r²SCAN gives O at the Σ7 (111) twist grain boundary in fcc Cu (one solute atom per 1.16 nm²) (remark: not checked against measurements) a surface binding energy of the solute relative to an interstitial site in bulk Cu, negative for binding, at the most stable site on either fracture surface of -1.88 eV.

r²SCAN gives C at the Cu(111)/α-quartz SiO2(0001) coincidence interface with O-terminated SiO2 (areal solute density 1/0.66 nm⁻², commensurate 4:1 surface cells, θ = 0°, ε(SiO2) = 2.8%, 2.8%) (remark: not checked against measurements; an idealized interface, with no sites tried inside the SiO2; a lower, rearranged form isn't counted; the fracture surfaces are metastable; the conductor would break within itself first; the bare oxygen-rich face may have a lower form) an E_seg^FS, interstitial solute from bulk Cu to the Cu fracture surface (negative = bound) of -1.18 eV.

r²SCAN predicts that C at the Cu/TiN coincidence phase boundary with (111) planes facing each other and N-terminated TiN (areal solute density 1/0.66 nm⁻², commensurate 4:3 surface cells, θ = 30°, ε(TiN) = -2.4%, -2.4%) (remark: not checked against measurements; an idealized interface, with no sites tried inside the TiN) has a free-surface segregation energy from an interstitial site in bulk Cu (negative if bound), solute on the TiN fracture surface of -1.96 eV.

r²SCAN predicts that C at the coincidence-site interface formed by Cu(111) and wurtzite-type AlN(0001) with Al termination (areal solute density 1/0.72 nm⁻², commensurate 13:9 surface cells, θ = 13.9°, ε(AlN) = -2.2%, -2.2%) (remark: not checked against measurements; an idealized interface, with no sites tried inside the AlN; the conductor would break within itself first) has an E_seg^FS, interstitial solute from bulk Cu to the Cu fracture surface (negative = bound) of -0.29 eV.

r²SCAN gives O at the coincidence boundary between Cu (111) and 3C-SiC (-1-1-1) terminated by C (areal solute density 1/0.72 nm⁻², commensurate 13:9 surface cells, θ = 13.9°, ε(SiC) = -1.4%, -1.4%) (remark: not checked against measurements; an idealized interface, with no sites tried inside the SiC) an E_seg^FS, interstitial solute from bulk Cu to the Cu fracture surface (negative = bound) of -1.87 eV.

r²SCAN gives oxygen at the commensurate interface between Cu(111) and the Ta-terminated (0001) surface of trigonal Ta2N (areal solute density 1/0.72 nm⁻², commensurate 13:9 surface cells, θ = 13.9°, ε(Ta2N) = -1.2%, -1.2%) (remark: not checked against measurements; an idealized interface, with no sites tried inside the Ta2N; the conductor would break within itself first) a free-surface segregation energy from an interstitial site in bulk Cu (negative if bound), solute on the Ta2N fracture surface of -5.28 eV.

r²SCAN gives O at the Cu(111)/α-Al2O3(0001) coincidence interface with Al-terminated α-Al2O3 (areal solute density 1/0.72 nm⁻², commensurate 13:4 surface cells, θ = 13.9°, ε(Al2O3) = -4.2%, -4.2%) (remark: not checked against measurements; an idealized interface, with no sites tried inside the Al2O3; the cell's two interfaces act on each other across the thin layer; the fracture surfaces are metastable) a free-surface segregation energy from an interstitial site in bulk Cu (negative if bound), solute on the Al2O3 fracture surface of 0.63 eV.

r²SCAN+rVV10 predicts that the Cu(111)/double-layer graphene coincidence interface containing N (interfacial area of 0.66 nm² per solute, 12:13 surface-cell matching, rotated 16.1°, strains of -1.5% and -1.5% applied to the graphene) (remark: not checked against measurements; an idealized interface, with no sites tried inside the graphene) has a free-surface segregation energy from an interstitial site in bulk Cu (negative if bound) (solute on the graphene fracture surface) of 2.63 eV.

r²SCAN predicts that N at the coincidence interface of Cu(111) with N-terminated WC-type TaN(0001) (one solute atom per 0.66 nm², matched at 4:3 surface cells, rotated by 30°, TaN strained by -0.6% and -0.6%) (remark: not checked against measurements; an idealized interface, with no sites tried inside the TaN; the fracture surfaces are metastable) has a free-surface segregation energy from an interstitial site in bulk Cu (negative if bound), solute on the TaN fracture surface of -0.96 eV.